In5FeSc (P4/mmm) by DFT-r2SCAN -> states at the Fermi level 0.32 per eV per atom
Ga3Au4Ca2Sb (P-4m2) by DFT-r2SCAN -> states at the Fermi level 0.44 per eV per atom
Rh3ScSb2 (C2/m) by DFT-r2SCAN -> states at the Fermi level 0.46 per eV per atom
AlCu2NiSc4 (R-3m) by DFT-r2SCAN -> states at the Fermi level 0.72 per eV per atom